When a Zn atom (in C2H5O3Zn; bonded to C, and to 2 O of the surface) of the adsorbed product of the step O-ZnEt* + O3 → O-Zn(CH2CH2-OOOH)* (earlier: ZnEt2 binds at O-H and loses Et as C2H6) on hydroxyl-covered wurtzite-type ZnO(0001) bearing 5.6 bridge-bonded OH groups per square nanometer (coverage 0.92 × 10¹⁴ cm⁻²) is calculated with HSE06 ΔSCF on r2SCAN+rVV10 geometries (remark: its lab check passed, but had no case like this; the slab has an unscreened polarization field; the slab's own field lowers the top's lines by roughly 0.2 eV against the substrate's; its calibration, in a metal, may not carry over; the product may have lower forms), the BE(Zn 2p3/2) relative to E_vac of the surface prior to adsorption (single-line experimental calibration) is 1024.92 eV.
When a surface Zn atom (bonded to 4 O; 1.8 Å below the surface's top heavy atom; one of 2 alike) of amorphous InGaZnO4 with a surface OH density of 6.9 nm⁻² is calculated with PBEsol ΔSCF on r2SCAN+rVV10 geometries (remark: its lab check passed, but had no case like this; one small patch, and a learned potential made the glass; the surface is metastable, as it has a lower form; its calibration, in a metal, may not carry over), the Zn 2p3/2 ionization potential (IP, relative to vacuum, aligned to one experimental line) is 1026.13 eV.